Simulation summary

PBEsol (partly with r2SCAN force constants) + T-matrix and Boltzmann transport run on wurtzite AlN (space group P63mc), germanium atom occupying an aluminum lattice site, [defect] = 1×10²⁰ cm⁻³, q = +1, ignoring scattering from mobile carriers (remark: the same calculation in r2SCAN missed its lab check on dopants that give free carriers) finished: mean inverse phonon lifetime at 2 THz from the defect mass difference alone = 0.46 ns⁻¹, mean inverse phonon lifetime at 3 THz from the defect mass difference alone = 3.2 ns⁻¹, mean inverse phonon lifetime at 4 THz from the defect mass difference alone = 17 ns⁻¹, mean inverse phonon lifetime at 6 THz from the defect mass difference alone = 150 ns⁻¹, mean inverse phonon lifetime at 8 THz from the defect mass difference alone = 59 ns⁻¹, mean inverse phonon lifetime at 12 THz from the defect mass difference alone = 50 ns⁻¹
r2SCAN+rVV10 run on isolated slab with 4 metal-atom layers built from bulk ferroelectric Pca21 ZrO2 in the (111) orientation, polar along c, each face carrying 4 H2O per 46 Å² cell, with 1 H⁺ fewer on the positive face and 1 more on the negative face (remark: not checked against measurements) finished: surface stress f_xx (x along the 7.17 Å cell edge, tensile > 0) = 1.03 N/m, in-plane surface stress normal to the 7.17 Å lattice vector (positive = tensile) = 0.67 N/m, unsigned shear surface stress along the cell's 7.17 Å side = 0.01 N/m
LDA on r2SCAN+rVV10 geometries run on short-circuited RhAl(110)/HfO2(001)/RhAl(110) capacitor with a ferroelectric Pca2_1 film, thickness 8 cation planes, CsCl-structured RhAl strained in plane to the ferroelectric, atomically sharp interfaces, monodomain, polarization with respect to the cubic fluorite phase (remark: not checked against measurements) finished: out-of-plane electric field in the film (negative when opposite to the polarization) = 1.9 MV/cm
r2SCAN+rVV10//rev-vdW-DF2 run on reaction C2* → 2 C* on Ni-terminated δ-Ni2Si(100) (axes b < a < c) (remark: not checked against measurements) finished: ΔE_r (each adsorbed species calculated separately) = 0.98 eV